Calculated properties

DFT (r2SCAN) run on In4Ni2YSr (space group Amm2, No. 38) finished: DOS at the Fermi level = 0.51 per eV per atom
DFT (r2SCAN) run on Ni7Sc2 (space group P63/mmc, No. 194) finished: volume scaling exponent of the magnetic moment = 2.21, K = 170 GPa